| Compound | Symmetry | Theory | Result |
|---|---|---|---|
| Fr6SnCl8 | R-3 | HSE06 hybrid DFT | calculated smallest direct gap 4.58 eV; calculated band gap including spin-orbit coupling 4.52 eV; calculated smallest direct gap including spin–orbit coupling (SOC) 4.52 eV |
| scheelite-type O4OsRb | - | HSE06 hybrid DFT | calculated smallest direct gap 1.94 eV |
| Br6In3NaTl2 | C2/m | HSE06 hybrid DFT | calculated smallest direct gap 2.43 eV; calculated band gap including spin-orbit coupling 2.31 eV; calculated smallest direct gap including spin–orbit coupling (SOC) 2.31 eV |
| beta-VO(SO4) | Pnma | HSE06 hybrid DFT | calculated smallest direct gap 3.45 eV |
| AuBr2ClCs4 | P2/m | HSE06 hybrid DFT | calculated smallest direct gap 4.08 eV; calculated band gap including spin-orbit coupling 3.90 eV; calculated smallest direct gap including spin–orbit coupling (SOC) 4.01 eV |
| F6HgScTl | P312 | HSE06 hybrid DFT | calculated smallest direct gap 4.33 eV; calculated band gap including spin-orbit coupling 4.20 eV; calculated smallest direct gap including spin–orbit coupling (SOC) 4.31 eV |
| CrNbO6Ta | P4_2nm | HSE06 hybrid DFT | calculated smallest direct gap 1.28 eV |
| Cs2CrBr2Cl2 | Cmce | HSE06 hybrid DFT | calculated smallest direct gap 3.22 eV |